When SrZrSe3 (space group Pnma) (-0.5% uniaxial strain along [001]) is calculated with DFT-r2SCAN, the theoretical minimum vertical band gap is 0.488 eV.

We ran DFT-HSE06 on tetragonal strontium zirconate (space group #140) (at 6 GPa) and found that its theoretical minimum vertical band gap is 5.459 eV.

We ran HSE06+D3 on InNbF8 (space group Amm2) and found that its theoretical minimum vertical band gap is 6.328 eV and its median optical transition energy is 12.72 eV.

We ran DD-PBE0+SOC on CsRb₃P₂Br₁₀ (space group #25) and found that its theoretical minimum vertical band gap is 4.502 eV.

When Pb₃Be₃S₂Se₄ (space group #8) (+0.75% uniaxial strain along [010]) is calculated with DFT-HSE06, the theoretical minimum vertical band gap is 2.001 eV and the median optical transition energy is 5.216 eV.

When Cu₄InGaAl₂S₈ (space group #38) (+1% uniaxial strain along [100]) is calculated with PBE0-1/3, the theoretical minimum vertical band gap is 3.314 eV.

When BaLiBi (space group #194) (+5.4% shear strain between [0001] and [1-100]) is calculated with sX-LDA, the theoretical minimum vertical band gap is 0.710 eV.

When KYHfTiO₆ (space group #216) is calculated with DFT-HSE06, the theoretical minimum vertical band gap is 3.790 eV.

When Ca4Mg4Si3Ge (space group I4mm) (+1.5% biaxial strain in the (001) plane, other dimensions held) is calculated with r2SCAN0, the theoretical minimum vertical band gap is 1.254 eV.

We ran DFT-HSE06 on Pb₃CdSeTe₃ (space group #8) (at 4 GPa) and found that its theoretical minimum vertical band gap is 1.249 eV.

When Al2CS (space group I-42d) is calculated with HSEsol, the theoretical minimum vertical band gap is 2.419 eV and the reciprocal of the direction-averaged inverse hole effective mass is 0.495 m0.

We ran vdW-DF2 on CdCO₃ (cadmium carbonate) (space group #167) (on the lattice of ZnCO3) and found that its theoretical minimum vertical band gap is 4.375 eV.

When bromoform (CHBr₃) (space group #173) is calculated with PBE0, the theoretical minimum vertical band gap is 5.971 eV.

When Mg₂GeSiO₆ (space group #9) (+1.2% uniaxial strain along [001]) is calculated with PBE0@PBE, the theoretical minimum vertical band gap is 6.220 eV.

We ran DFT-r2SCAN on La₆Mn₂InGaS₁₄ (space group #143) (spins alternating (0001) planes) and found that its theoretical minimum vertical band gap is 2.128 eV.

When ZnTe (space group F-43m) (+3.6% shear strain between [110] and [001]) is calculated with DFT-HSE06, the theoretical minimum vertical band gap is 2.025 eV, the reciprocal of the direction-averaged inverse hole effective mass is 0.252 m0, the elastic strain energy is 3.758 meV per atom and the shear stress component is 1.151 GPa. In experiments on unstrained ZnTe (F-43m), the band gap is 2.26 eV (bulk) and the hole mass is 0.6 m_e (300 K).